LAK + Landauer transport run on Σ61 (650)[001] symmetric tilt grain boundary in fcc Rh (remark: the same calculation in r2SCAN missed its lab check; a lower structure may exist; may depend on the cell's size) finished: resistance-area product = 0.172 fΩ m², ⟨R⟩, average electron reflection probability = 28.8 %, conductance per area from the Landauer formula = 1.672 ×10¹⁵ S/m²
r2SCAN + Landauer transport run on 7 atomic planes of Ta-terminated cubic (rock-salt) TaN(111) sandwiched between two fcc Cu(111) electrodes, bottom/middle/top, surface cell ratio 13:9:13, ε_max = 1.5%, in-plane rotation of close-packed rows between adjacent crystals 14° (lower interface), 14° (upper interface), leads co-oriented (remark: this method missed its lab check on sharp joins of pure metals; an idealized interface) finished: resistance-area product = 2.15 fΩ m², ⟨R⟩, average electron reflection probability = 70.5 %, conductance per area from the Landauer formula = 0.3279 ×10¹⁵ S/m²
PBEsol + Landauer transport run on Mo-terminated A15 Mo3Al(001) / 7 atomic planes of Ta-terminated rock-salt TaN(111) / Mo-terminated A15 Mo3Al(001) junction, stack listed bottom to top, 5:15:5 surface unit cells, maximum strain 2.1%, twist between close-packed rows of successive crystals 13° then 13° (remark: the same calculation in r2SCAN missed its lab check on sharp joins of pure metals; an idealized interface; a lower structure may exist) finished: resistance-area product = 4.09 fΩ m², ⟨R⟩, average electron reflection probability = 69.8 %, conductance per area from the Landauer formula = 0.1705 ×10¹⁵ S/m²
PBEsol + Landauer transport run on bcc-Mo(110)/W₂C/bcc-Mo(110) with a roughly 10 Å melt-quenched W₂C layer, lowest-energy structure of 3 small-cell samples, stack written from bottom to top, close-packed directions parallel (remark: the same calculation in r2SCAN missed its lab check on sharp joins of pure metals; a learned potential made the glass; the film has reacted with the leads) finished: resistance-area product = 2.44 fΩ m², ⟨R⟩, average electron reflection probability = 74.5 %, conductance per area from the Landauer formula = 0.3052 ×10¹⁵ S/m²
PBEsol + Landauer transport run on APB with fault vector 1/2[1 1̄ 1] lying on (3 1 0) in RhAl of the CsCl type (remark: the same calculation in r2SCAN missed its lab check on pure metals' clean boundaries) finished: resistance-area product = 1.49 fΩ m², ⟨R⟩, average electron reflection probability = 40.7 %, conductance per area from the Landauer formula = 0.2739 ×10¹⁵ S/m²
LAK + Landauer transport run on fault with a displacement of approximately [0.7 -0.7 0.5] that started as the 1/2[1 1̄ 1] antiphase boundary on the (1 1 0) plane of CsCl-type NiAl (remark: the same calculation in r2SCAN missed its lab check on pure metals' clean boundaries; it slid to another displacement vector as it relaxed) finished: resistance-area product = 0.407 fΩ m², ⟨R⟩, average electron reflection probability = 29.5 %, conductance per area from the Landauer formula = 0.7245 ×10¹⁵ S/m²
LAK + Landauer transport run on Σ3 (771)/(113)[1-10] asymmetric tilt grain boundary in rock-salt TiN (remark: the same calculation in r2SCAN missed its lab check on pure metals' clean boundaries) finished: resistance-area product = 1.29 fΩ m², average reflection probability R for electrons incident from the (771) grain = 62.2 %, average reflection probability R for electrons incident from the (113) grain = 61.4 %, conductance per area from the Landauer formula = 0.4789 ×10¹⁵ S/m²
r2SCAN + Landauer transport run on bcc Mo(110)/Mo(110) interface with 12.5 × 10¹⁴ C atoms/cm² between the two sides, stacking from bottom to top, close-packed rows parallel (remark: this method missed its lab check on sharp joins of pure metals; an idealized interface; a lower structure may exist) finished: resistance-area product = 1.38 fΩ m², ⟨R⟩, average electron reflection probability = 61.5 %, conductance per area from the Landauer formula = 0.4453 ×10¹⁵ S/m²